Calculated properties

| compound | system | functional | remark | nonlocal correlation contribution to the adsorption energy (dispersion) [eV] |
|---|---|---|---|---|
| (3-dimethylaminopropyl)dimethylindium adsorbed on hydroxylated bixbyite In2O3(111), with 3.4 bridging OH per nm² | coverage 0.56 per nm², intact | r2SCAN+rVV10 | partly dissociated, with a bond stretched by over 18%; electrons probably enter the slab's conduction band, so it's sensitive to the cell and method; a bond of the surface opens | -0.70 |
| EtSH adsorbed on fluorinated rutile GeO2(110), with 5.6 terminal F and 5.6 bridging F per nm² | coverage 0.93 per nm², intact | r2SCAN+rVV10 | the gap nearly closes, so it's sensitive to the cell and method | -0.26 |